DFT results

Compound	Case	Method	Remark	Result
gas-phase ion-pair dissociation e⁻ + AlClBr → AlCl⁺ + Br⁻ + e⁻	-	PBE0-D3(BJ)//ωB97X-D3(BJ)	not checked against measurements	thermochemical threshold energy at 0 K 8.34 eV
Si	Fᵢ–V_Si complex, charge 0, spin 1/2, about Cs symmetry, nucleus: Si with 4 Si at 2.35 to 2.36 Å, 5.82 Å from the atom with the most spin	PBEsol on HSE06 geometries	the isotropic part lacks core polarization	isotropic ²⁹Si hyperfine coupling a -23.4 MHz; axial ²⁹Si hyperfine coupling b (A∥ = a + 2b) -1.69 MHz
product complex of the gas-phase protolysis Ti(N(CH3)2)4 + N2H4 → Ti(N(CH3)2)3(NH2NH) + HN(CH3)2	S = 0	PBE0-D3(BJ)//ωB97X-D3(BJ)	not checked against measurements	enthalpy at 298 K relative to the separated reactants -38.1 kJ/mol
Ir(CH₂CHCH₂)(CO)₂* → Ir(CO)₂* + CH₂CHCH₂* on Ir(211)	-	optB88-vdW//rev-vdW-DF2	this method puts whole depositions too far uphill	reaction energy (each species adsorbed separately) -0.71 eV